compound, case, method, remark, result
non-crystalline In–Ga–Zn oxide with [In]:[Ga]:[Zn] = 4:1:1, "In atom (neighbours O at 2.10, 2.12, 2.14, 2.22, 2.26 and 2.28 Å; nearest metal Ga at 2.93 Å; 4.94 Å from the defect) at an O vacancy (charge +1; the missing O was bonded to 3 In and 1 Zn; nearest metals In at 2.0 Å, In at 2.3 Å, Zn at 2.4 Å, In at 2.4 Å and Zn at 3.2 Å)", LAK on r2SCAN geometries, not checked against measurements; a learned potential made the glass; it may ionize in a larger cell; the isotropic part lacks core polarization; this form is never the stable one in HSE06, isotropic ¹¹⁵In hyperfine coupling 85.0 MHz; principal ¹¹⁵In hyperfine value (smallest in size) 82.0 MHz; principal ¹¹⁵In hyperfine value (middle in size) 82.0 MHz; principal ¹¹⁵In hyperfine value (largest in size) 89.0 MHz
non-crystalline In–Ga–Zn oxide with [In]:[Ga]:[Zn] = 2:1:3, "In atom (neighbours O at 2.08, 2.08, 2.12, 2.15 and 2.33 Å; nearest metal Ga at 3.00 Å; 4.99 Å from the defect) at an O vacancy (charge +1; the missing O was bonded to 1 In and 2 Zn; nearest metals Zn at 1.5 Å, In at 2.0 Å, Zn at 2.6 Å, Zn at 3.3 Å and Zn at 3.4 Å)", HSE06 on r2SCAN geometries, not checked against measurements; a learned potential made the glass; it may ionize in a larger cell; this method's Ga and In couplings were 30 to 70% too small in two measured radicals; the isotropic part lacks core polarization; this form is never the stable one in HSE06, isotropic ¹¹⁵In hyperfine coupling 92.0 MHz; principal ¹¹⁵In hyperfine value (smallest in size) 90.0 MHz; principal ¹¹⁵In hyperfine value (middle in size) 90.0 MHz; principal ¹¹⁵In hyperfine value (largest in size) 97.0 MHz
a-InZnO (In:Zn = 1:1), metal with the most spin at an O vacancy (charge +1), DFT-r2SCAN, not checked against measurements; a learned potential made the glass; this method's Ga and In couplings were 30 to 70% too small in two measured radicals; the isotropic part lacks core polarization; such forms are almost never the stable ones; most sites may ionize in a larger cell, isotropic ¹¹⁵In hyperfine coupling (mean over 14 sites where that is In) 2711 MHz; isotropic ¹¹⁵In hyperfine coupling (lowest of 14 sites where that is In) 1113 MHz; isotropic ¹¹⁵In hyperfine coupling (highest of 14 sites where that is In) 4940 MHz; scatter (1σ) of the isotropic ¹¹⁵In hyperfine coupling (over 14 sites where that is In) 1177 MHz; isotropic ¹¹⁵In hyperfine coupling (mean over the 10 sites where it's bonded to 4 O) 2931 MHz; isotropic ¹¹⁵In hyperfine coupling (mean over the 3 sites where it's bonded to 5 O) 2235 MHz
amorphous In-Ga-Zn oxide (In:Ga:Zn = 3:1:1), "In atom (neighbours O at 2.05, 2.11, 2.14, 2.15 and 2.38 Å; nearest metal In at 3.25 Å; 5.52 Å from the defect) at an O vacancy (charge +1; the missing O was bonded to 4 In; nearest metals In at 2.2 Å, In at 2.2 Å, In at 2.3 Å, In at 2.3 Å and Ga at 3.8 Å)", DFT-r2SCAN, not checked against measurements; a learned potential made the glass; it may ionize in a larger cell; this method's Ga and In couplings were 30 to 70% too small in two measured radicals; the isotropic part lacks core polarization; this form is never the stable one in HSE06, isotropic ¹¹⁵In hyperfine coupling 83.0 MHz; principal ¹¹⁵In hyperfine value (smallest in size) 81.0 MHz; principal ¹¹⁵In hyperfine value (middle in size) 81.1 MHz; principal ¹¹⁵In hyperfine value (largest in size) 86.9 MHz
a-InGaZnO₄, "In atom (neighbours O at 2.14, 2.16, 2.18, 2.19, 2.23 and 2.27 Å; nearest metal Zn at 3.08 Å; 6.01 Å from the defect) at an O vacancy (charge +1; the missing O was bonded to 2 In, 1 Ga and 1 Zn; nearest metals Zn at 2.2 Å, In at 2.3 Å, In at 2.3 Å, Ga at 2.5 Å and Zn at 3.3 Å)", HSE06 on r2SCAN geometries, not checked against measurements; a learned potential made the glass; the structure isn't a minimum in HSE06; it may ionize in a larger cell; this method's Ga and In couplings were 30 to 70% too small in two measured radicals; the isotropic part lacks core polarization; this form is never the stable one in HSE06, isotropic ¹¹⁵In hyperfine coupling 66.4 MHz; principal ¹¹⁵In hyperfine value (smallest in size) 65.2 MHz; principal ¹¹⁵In hyperfine value (middle in size) 65.3 MHz; principal ¹¹⁵In hyperfine value (largest in size) 68.6 MHz
non-crystalline In–Ga–Zn oxide with [In]:[Ga]:[Zn] = 5:1:6, "In atom (neighbours O at 2.14, 2.14, 2.15, 2.18, 2.20 and 2.36 Å; nearest metal Zn at 2.99 Å; 4.17 Å from the defect) at an O vacancy holding two H (charge +1; as two H on metals; the missing O was bonded to 2 In and 1 Ga; nearest metals Ga at 1.7 Å, In at 2.1 Å, Zn at 3.1 Å, In at 3.3 Å and Zn at 3.3 Å)", HSE06 on r2SCAN geometries, a learned potential made the glass; the structure isn't a minimum in HSE06; this method's Ga and In couplings were 30 to 70% too small in two measured radicals; the isotropic part lacks core polarization; this form is never the stable one in HSE06, isotropic ¹¹⁵In hyperfine coupling -23.4 MHz; principal ¹¹⁵In hyperfine value (smallest in size) -19.5 MHz; principal ¹¹⁵In hyperfine value (middle in size) -25.1 MHz; principal ¹¹⁵In hyperfine value (largest in size) -25.7 MHz
non-crystalline In–Ga–Zn oxide with [In]:[Ga]:[Zn] = 1:2:1, "In atom (neighbours O at 2.06, 2.10, 2.12, 2.16, 2.40 and 2.64 Å; nearest metal Ga at 3.18 Å; 4.85 Å from the defect) at an O vacancy (charge +1; the missing O was bonded to 1 In, 1 Ga and 1 Zn; nearest metals Ga at 1.9 Å, Zn at 2.0 Å, In at 2.9 Å, Ga at 3.1 Å and Ga at 3.2 Å)", LAK on r2SCAN geometries, not checked against measurements; a learned potential made the glass; the isotropic part lacks core polarization; this form is never the stable one in HSE06, isotropic ¹¹⁵In hyperfine coupling 61.4 MHz; principal ¹¹⁵In hyperfine value (smallest in size) 59.0 MHz; principal ¹¹⁵In hyperfine value (middle in size) 59.6 MHz; principal ¹¹⁵In hyperfine value (largest in size) 65.4 MHz
amorphous In-Ga-Zn oxide (In:Ga:Zn = 10:1:1), "In atom (neighbours O at 2.15, 2.17, 2.17, 2.19, 2.20 and 2.26 Å; nearest metal Ga at 3.02 Å; 5.28 Å from the defect) at an O vacancy (charge +1; the missing O was bonded to 3 In; nearest metals In at 1.7 Å, In at 2.1 Å, In at 2.7 Å, In at 3.0 Å and In at 3.5 Å)", LAK on r2SCAN geometries, not checked against measurements; a learned potential made the glass; the structure isn't a minimum in HSE06; the isotropic part lacks core polarization; this form is never the stable one in HSE06, isotropic ¹¹⁵In hyperfine coupling 33.3 MHz; principal ¹¹⁵In hyperfine value (smallest in size) 30.5 MHz; principal ¹¹⁵In hyperfine value (middle in size) 30.9 MHz; principal ¹¹⁵In hyperfine value (largest in size) 38.5 MHz
non-crystalline In–Ga–Zn oxide with [In]:[Ga]:[Zn] = 3:2:1, "In atom (neighbours O at 2.06, 2.10, 2.11, 2.14 and 2.24 Å; nearest metal Ga at 2.98 Å; 6.04 Å from the defect) at an O vacancy holding one H (charge 0; as H on metal; the missing O was bonded to 2 In, 1 Ga and 1 Zn; nearest metals Ga at 1.9 Å, In at 2.4 Å, Zn at 2.5 Å, In at 2.6 Å and In at 3.6 Å)", HSE06 on r2SCAN geometries, not checked against measurements; a learned potential made the glass; it may ionize in a larger cell; this method's Ga and In couplings were 30 to 70% too small in two measured radicals; the isotropic part lacks core polarization; this form is never the stable one in HSE06, isotropic ¹¹⁵In hyperfine coupling 41.9 MHz; principal ¹¹⁵In hyperfine value (smallest in size) 41.1 MHz; principal ¹¹⁵In hyperfine value (middle in size) 41.1 MHz; principal ¹¹⁵In hyperfine value (largest in size) 43.5 MHz
a-InGaO (In:Ga = 1:1), "In atom (neighbours O at 2.01, 2.06, 2.09, 2.27 and 2.54 Å; nearest metal Ga at 3.30 Å; 3.92 Å from the defect) at an O vacancy holding one H (charge 0; as H on metal; the missing O was bonded to 1 In and 2 Ga; nearest metals In at 1.6 Å, Ga at 2.0 Å, Ga at 2.7 Å, Ga at 3.5 Å and In at 3.7 Å)", LAK on r2SCAN geometries, not checked against measurements; a learned potential made the glass; the isotropic part lacks core polarization; this form is never the stable one in HSE06, isotropic ¹¹⁵In hyperfine coupling 52.4 MHz; principal ¹¹⁵In hyperfine value (smallest in size) 50.1 MHz; principal ¹¹⁵In hyperfine value (middle in size) 50.4 MHz; principal ¹¹⁵In hyperfine value (largest in size) 56.8 MHz
non-crystalline In–Ga–Zn oxide with [In]:[Ga]:[Zn] = 2:1:2, "In atom (neighbours O at 2.09, 2.12, 2.19, 2.24, 2.35 and 2.49 Å; nearest metal Zn at 2.97 Å; 4.72 Å from the defect) at an O vacancy (charge +1; the missing O was bonded to 1 In and 2 Ga; nearest metals Ga at 1.6 Å, Ga at 2.0 Å, In at 2.5 Å, Zn at 3.4 Å and Zn at 3.5 Å)", HSE06 on r2SCAN geometries, not checked against measurements; a learned potential made the glass; the structure isn't a minimum in HSE06; it may ionize in a larger cell; this method's Ga and In couplings were 30 to 70% too small in two measured radicals; the isotropic part lacks core polarization; this form is never the stable one in HSE06, isotropic ¹¹⁵In hyperfine coupling 40.1 MHz; principal ¹¹⁵In hyperfine value (smallest in size) 39.3 MHz; principal ¹¹⁵In hyperfine value (middle in size) 39.5 MHz; principal ¹¹⁵In hyperfine value (largest in size) 41.6 MHz
non-crystalline In–Ga–Zn oxide with [In]:[Ga]:[Zn] = 3:1:2, "In atom (neighbours O at 2.13, 2.13, 2.17, 2.21 and 2.23 Å; H at 1.87 Å; nearest metal Ga at 3.12 Å; 1.87 Å from the defect) at interstitial H (charge 0; as H on metal; nearest metals Zn at 1.7 Å, In at 1.9 Å, In at 2.8 Å, Zn at 2.9 Å and Zn at 3.0 Å)", DFT-r2SCAN, a learned potential made the glass; the structure isn't a minimum in HSE06; this method's Ga and In couplings were 30 to 70% too small in two measured radicals; the isotropic part lacks core polarization; this form is never the stable one in HSE06, isotropic ¹¹⁵In hyperfine coupling -36.0 MHz; principal ¹¹⁵In hyperfine value (smallest in size) 4.0 MHz; principal ¹¹⁵In hyperfine value (middle in size) -53.0 MHz; principal ¹¹⁵In hyperfine value (largest in size) -58.0 MHz
non-crystalline In–Ga–Zn oxide with [In]:[Ga]:[Zn] = 2:1:1, "In atom (neighbours O at 2.10, 2.18, 2.18, 2.20, 2.29 and 2.39 Å; nearest metal In at 3.20 Å; 5.14 Å from the defect) at an O vacancy (charge +1; the missing O was bonded to 3 In and 1 Zn; nearest metals In at 1.9 Å, Zn at 2.2 Å, In at 2.3 Å, In at 2.4 Å and Ga at 3.3 Å)", HSE06 on r2SCAN geometries, not checked against measurements; a learned potential made the glass; this method's Ga and In couplings were 30 to 70% too small in two measured radicals; the isotropic part lacks core polarization; this form is never the stable one in HSE06, isotropic ¹¹⁵In hyperfine coupling 51.0 MHz; principal ¹¹⁵In hyperfine value (smallest in size) 50.3 MHz; principal ¹¹⁵In hyperfine value (middle in size) 50.4 MHz; principal ¹¹⁵In hyperfine value (largest in size) 52.2 MHz
non-crystalline In–Ga–Zn oxide with [In]:[Ga]:[Zn] = 1:1:4, "In atom (neighbours O at 2.09, 2.11, 2.18, 2.24 and 2.31 Å; nearest metal Zn at 3.09 Å; 5.22 Å from the defect) at an O vacancy (charge +1; the missing O was bonded to 2 Ga and 2 Zn; nearest metals Ga at 1.8 Å, Ga at 1.9 Å, Zn at 2.5 Å, Zn at 2.7 Å and Zn at 3.3 Å)", HSE06 on r2SCAN geometries, not checked against measurements; a learned potential made the glass; it may ionize in a larger cell; this method's Ga and In couplings were 30 to 70% too small in two measured radicals; the isotropic part lacks core polarization; this form is never the stable one in HSE06, isotropic ¹¹⁵In hyperfine coupling 172 MHz; principal ¹¹⁵In hyperfine value (smallest in size) 169 MHz; principal ¹¹⁵In hyperfine value (middle in size) 169 MHz; principal ¹¹⁵In hyperfine value (largest in size) 176 MHz
a-InGaO (In:Ga = 3:1), "In atom (neighbours O at 2.09, 2.17, 2.18, 2.22, 2.23 and 2.30 Å; nearest metal In at 3.22 Å; 7.03 Å from the defect) at an O vacancy holding one H (charge 0; as H on metal; the missing O was bonded to 2 In and 2 Ga; nearest metals Ga at 2.0 Å, In at 2.3 Å, Ga at 2.4 Å, In at 2.4 Å and Ga at 3.4 Å)", HSE06 on r2SCAN geometries, not checked against measurements; a learned potential made the glass; it may ionize in a larger cell; this method's Ga and In couplings were 30 to 70% too small in two measured radicals; the isotropic part lacks core polarization; this form is never the stable one in HSE06, isotropic ¹¹⁵In hyperfine coupling 55.8 MHz; principal ¹¹⁵In hyperfine value (smallest in size) 55.3 MHz; principal ¹¹⁵In hyperfine value (middle in size) 55.5 MHz; principal ¹¹⁵In hyperfine value (largest in size) 56.7 MHz
non-crystalline In–Ga–Zn oxide with [In]:[Ga]:[Zn] = 4:2:3, "In atom (neighbours O at 2.09, 2.12, 2.21, 2.23 and 2.26 Å; H at 2.04 Å; nearest metal Ga at 3.01 Å; 2.04 Å from the defect) at interstitial H (charge 0; as H on metal; nearest metals Zn at 1.8 Å, In at 2.0 Å, Zn at 3.1 Å, In at 3.1 Å and Zn at 3.1 Å)", HSE06 on r2SCAN geometries, a learned potential made the glass; the structure isn't a minimum in HSE06; this method's Ga and In couplings were 30 to 70% too small in two measured radicals; the isotropic part lacks core polarization; this form is never the stable one in HSE06, isotropic ¹¹⁵In hyperfine coupling -84.0 MHz; principal ¹¹⁵In hyperfine value (smallest in size) -25.0 MHz; principal ¹¹⁵In hyperfine value (middle in size) -111 MHz; principal ¹¹⁵In hyperfine value (largest in size) -115 MHz
a-InZnO (In:Zn = 1:2), "In atom (neighbours O at 2.07, 2.09, 2.18, 2.21 and 2.28 Å; nearest metal Zn at 3.08 Å; 5.03 Å from the defect) at an O vacancy (charge +1; the missing O was bonded to 3 In and 2 Zn; nearest metals Zn at 1.8 Å, In at 2.2 Å, In at 2.4 Å, Zn at 2.5 Å and In at 2.7 Å)", HSE06 on r2SCAN geometries, not checked against measurements; a learned potential made the glass; it may ionize in a larger cell; this method's Ga and In couplings were 30 to 70% too small in two measured radicals; the isotropic part lacks core polarization; this form is never the stable one in HSE06, isotropic ¹¹⁵In hyperfine coupling 40.0 MHz; principal ¹¹⁵In hyperfine value (smallest in size) 39.4 MHz; principal ¹¹⁵In hyperfine value (middle in size) 39.6 MHz; principal ¹¹⁵In hyperfine value (largest in size) 40.9 MHz
a-In₂O₃, "In atom (neighbours O at 2.08, 2.09, 2.12, 2.28 and 2.38 Å; nearest metal In at 3.29 Å; 4.12 Å from the defect) at an O vacancy (charge +1; the missing O was bonded to 4 In; nearest metals In at 1.9 Å, In at 2.2 Å, In at 2.3 Å, In at 2.6 Å and In at 3.6 Å)", HSE06 on r2SCAN geometries, not checked against measurements; a learned potential made the glass; it may ionize in a larger cell; this method's Ga and In couplings were 30 to 70% too small in two measured radicals; the isotropic part lacks core polarization; this form is never the stable one in HSE06, isotropic ¹¹⁵In hyperfine coupling 189 MHz; principal ¹¹⁵In hyperfine value (smallest in size) 188 MHz; principal ¹¹⁵In hyperfine value (middle in size) 189 MHz; principal ¹¹⁵In hyperfine value (largest in size) 191 MHz
non-crystalline In–Ga–Zn oxide with [In]:[Ga]:[Zn] = 5:1:3, "In atom (neighbours O at 2.09, 2.11, 2.12, 2.13 and 2.32 Å; nearest metal Zn at 2.97 Å; 2.2 Å from the defect) at an O vacancy (charge +1; the missing O was bonded to 2 In, 1 Ga and 1 Zn; nearest metals Ga at 2.1 Å, In at 2.2 Å, In at 2.5 Å, Zn at 2.5 Å and In at 3.5 Å)", LAK on r2SCAN geometries, not checked against measurements; a learned potential made the glass; the structure isn't a minimum in HSE06; it may ionize in a larger cell; the isotropic part lacks core polarization; this form is never the stable one in HSE06, isotropic ¹¹⁵In hyperfine coupling 322 MHz; principal ¹¹⁵In hyperfine value (smallest in size) 299 MHz; principal ¹¹⁵In hyperfine value (middle in size) 302 MHz; principal ¹¹⁵In hyperfine value (largest in size) 365 MHz
a-InZnO (In:Zn = 5:1), "In atom (neighbours O at 2.03, 2.08, 2.13, 2.19 and 2.29 Å; nearest metal In at 3.03 Å; 4.98 Å from the defect) at an O vacancy holding one H (charge 0; as H on metal; the missing O was bonded to 3 In and 1 Zn; nearest metals Zn at 2.1 Å, In at 2.1 Å, In at 2.2 Å, In at 2.4 Å and In at 3.4 Å)", DFT-r2SCAN, not checked against measurements; a learned potential made the glass; it may ionize in a larger cell; this method's Ga and In couplings were 30 to 70% too small in two measured radicals; the isotropic part lacks core polarization; this form is never the stable one in HSE06, isotropic ¹¹⁵In hyperfine coupling 35.1 MHz; principal ¹¹⁵In hyperfine value (smallest in size) 31.0 MHz; principal ¹¹⁵In hyperfine value (middle in size) 31.8 MHz; principal ¹¹⁵In hyperfine value (largest in size) 42.7 MHz
amorphous In-Ga-Zn oxide (In:Ga:Zn = 1:4:1), "In atom (neighbours O at 2.06, 2.11, 2.14, 2.19, 2.23 and 2.49 Å; nearest metal Ga at 3.07 Å; 3.96 Å from the defect) at an O vacancy (charge +1; the missing O was bonded to 2 Ga; nearest metals Ga at 1.9 Å, Ga at 2.4 Å, Zn at 2.7 Å, Ga at 2.9 Å and Zn at 3.0 Å)", LAK on r2SCAN geometries, not checked against measurements; a learned potential made the glass; the isotropic part lacks core polarization; this form is never the stable one in HSE06, isotropic ¹¹⁵In hyperfine coupling 72.1 MHz; principal ¹¹⁵In hyperfine value (smallest in size) 70.8 MHz; principal ¹¹⁵In hyperfine value (middle in size) 71.0 MHz; principal ¹¹⁵In hyperfine value (largest in size) 74.3 MHz
amorphous In-Ga oxide (In:Ga = 1:5), "In atom (neighbours O at 2.10, 2.13, 2.14, 2.24 and 2.58 Å; nearest metal Ga at 3.12 Å; 3.55 Å from the defect) with the most spin in its sphere at an O vacancy holding one H (charge 0; as H on metal; the missing O was bonded to 3 Ga; nearest metals Ga at 1.7 Å, Ga at 1.8 Å, Ga at 2.2 Å, Ga at 3.4 Å and Ga at 3.5 Å)", DFT-r2SCAN, not checked against measurements; a learned potential made the glass; it may ionize in a larger cell; this method's Ga and In couplings were 30 to 70% too small in two measured radicals; the isotropic part lacks core polarization; this form is never the stable one in HSE06, isotropic ¹¹⁵In hyperfine coupling 3381 MHz; principal ¹¹⁵In hyperfine value (smallest in size) 3328 MHz; principal ¹¹⁵In hyperfine value (middle in size) 3330 MHz; principal ¹¹⁵In hyperfine value (largest in size) 3486 MHz
a-InGaO (In:Ga = 1:2), "In atom (neighbours O at 2.09, 2.12, 2.17, 2.22 and 2.31 Å; nearest metal Ga at 3.18 Å; 4.7 Å from the defect) at an O vacancy (charge +1; the missing O was bonded to 3 Ga; nearest metals Ga at 2.0 Å, Ga at 2.1 Å, Ga at 2.4 Å, Ga at 2.8 Å and Ga at 3.3 Å)", HSE06 on r2SCAN geometries, not checked against measurements; a learned potential made the glass; this method's Ga and In couplings were 30 to 70% too small in two measured radicals; the isotropic part lacks core polarization; this form is never the stable one in HSE06, isotropic ¹¹⁵In hyperfine coupling 116 MHz; principal ¹¹⁵In hyperfine value (smallest in size) 114 MHz; principal ¹¹⁵In hyperfine value (middle in size) 114 MHz; principal ¹¹⁵In hyperfine value (largest in size) 120 MHz
non-crystalline In–Ga–Zn oxide with [In]:[Ga]:[Zn] = 2:2:1, "In atom (neighbours O at 2.11, 2.16, 2.16, 2.17, 2.28 and 2.39 Å; nearest metal Ga at 3.06 Å; 2.95 Å from the defect) at interstitial H (charge 0; as H on metal; nearest metals Zn at 1.7 Å, Ga at 1.9 Å, In at 2.9 Å, Ga at 3.1 Å and In at 3.1 Å)", LAK on r2SCAN geometries, a learned potential made the glass; the structure isn't a minimum in HSE06; the isotropic part lacks core polarization; this form is never the stable one in HSE06, isotropic ¹¹⁵In hyperfine coupling -46.2 MHz; principal ¹¹⁵In hyperfine value (smallest in size) -45.3 MHz; principal ¹¹⁵In hyperfine value (middle in size) -45.3 MHz; principal ¹¹⁵In hyperfine value (largest in size) -48.1 MHz